| compound | symmetry | system | functional | phonon frequency at 50% of cumulative κ_lat (grain size 100 nm) [cm-1] | phonon frequency at 90% of cumulative κ_lat (grain size 100 nm) [cm-1] |
|---|---|---|---|---|---|
| Tb3CuSiS7 | P63, hexagonal | at 300 K | DFT-r2SCAN | 45 | 116 |
| barium nickel chromium oxide (BaNiCr2O8) | R-3, rhombohedral | at 600 K | r2SCAN+U | 57 | 223 |
| BaCaMgBi2 | Cmc21 | at 600 K | r2SCAN+rVV10 | 40 | 84 |
| Na-Sr-Sn compound Na10SrSn12 | I-43m, cubic | at 300 K | DFT-r2SCAN | 20 | 81 |